According to HSE, Cr on Si's site in diamond cubic Si in Fd-3m (charge -1, spin 3/2, about C3v symmetry, nucleus: Si with 3 Si at 2.32 Å and 1 Cr at 2.43 Å, 2.43 Å from the atom with the most spin) (remark: the isotropic part lacks core polarization) has an isotropic ²⁹Si hyperfine coupling a of 34.9 MHz and an axial ²⁹Si hyperfine coupling b (A∥ = a + 2b) of 0.18 MHz.